La2AgP2O (C2/m), (110) surface, 8.0 Å film / HSE06 / nearest-neighbor distance averaged over all atoms: 2.359 Å / separation of the film's two opposite outermost atomic planes: 6.956 Å / minimum interatomic distance: 2.177 Å
BaHfAs2 (C2/m, No. 12) / HSE06 / calculated band-gap energy: 0.00 eV
YRhBi2 (P4/nmm, No. 129), (100) slab, slab thickness = 11.3 Å / r²SCAN / nearest-neighbor distance averaged over all atoms: 2.886 Å / separation of the film's two opposite outermost atomic planes: 9.916 Å / minimum interatomic distance: 2.637 Å
CdSiPAs (Cc, No. 9), (010) slab, slab thickness = 12.2 Å / PBEsol+D3 / electron affinity (EA): 4.35 eV